Computed values

We ran MS-B86bl on monoclinic TiHf2Se4Te2 (Cm) and found that its density of states within about 0.2 eV of the Fermi level is 0.216 states/eV per atom.
When the (100) surface of Ag7Cu (Cmmm) (15.5 Å film) is calculated with DFT-LDA, the density of states within about 0.2 eV of the Fermi level is 0.268 states/eV per atom.
We ran r2SCAN meta-GGA on the (11-20) surface of Pd2Cu7 (P-31m) (4.5 Å film) (remark: doubtful) and found that its density of states within about 0.2 eV of the Fermi level is 0.271 states/eV per atom.
When a (1 1 0)-oriented tetragonal AuCa2Sr surface (P4mm) (5.3 Å thick film) is calculated with HSE12s+SOC, the density of states within about 0.2 eV of the Fermi level is 0.747 states/eV per atom.
When a (10-11)-oriented rhombohedral Mo3N2 surface (R-3c) (6.2 Å thick film) is calculated with DFT (PBEsol), the density of states within about 0.2 eV of the Fermi level is 0.655 states/eV per atom.
When a (1 1 0)-oriented cubic RuHfSb surface (F-43m) (17.7 Å thick film) is calculated with TM, the density of states within about 0.2 eV of the Fermi level is 1.054 states/eV per atom.
When a (0 1 0)-oriented orthorhombic Zn6HfSc5 surface (Cmmm) (14.0 Å thick film) is calculated with DFT (PBEsol), the density of states within about 0.2 eV of the Fermi level is 1.099 states/eV per atom.
We ran DFT (PBEsol) on the (100) surface of Rh5Ge3 (Pbam) (5.4 Å film) and found that its density of states within about 0.2 eV of the Fermi level is 0.882 states/eV per atom.
We ran r2SCAN meta-GGA on a (110)-oriented film of Pd2ZrMg (thickness t ≈ 9 Å) (remark: doubtful) and found that its density of states within about 0.2 eV of the Fermi level is 0.672 states/eV per atom.
When a (1 1 0)-oriented orthorhombic Al3Zn2Y3 surface (Cmcm) (8.1 Å thick film) is calculated with HSE06 hybrid DFT, the density of states within about 0.2 eV of the Fermi level is 0.540 states/eV per atom.
We ran DFT (PBEsol) on a (1 0 0)-oriented tetragonal Y3Ge2 surface (P4/mbm) (7.5 Å thick film) and found that its density of states within about 0.2 eV of the Fermi level is 1.300 states/eV per atom.
We ran DFT-LDA on a (0 0 1)-oriented orthorhombic RhMg2Sr surface (Cmcm) (4.0 Å thick film) and found that its density of states within about 0.2 eV of the Fermi level is 0.503 states/eV per atom.